{"compound": "NbSe2", "space_group": "P63/mmc", "method": "DFT (LDA)", "D(E) averaged from about 0.4 eV below to about 0.4 eV above EF [states/eV per atom]": 0.622}
{"compound": "MgIrPtZn", "space_group": "F-43m", "method": "HSEsol", "D(E) averaged from about 0.4 eV below to about 0.4 eV above EF [states/eV per atom]": 0.232}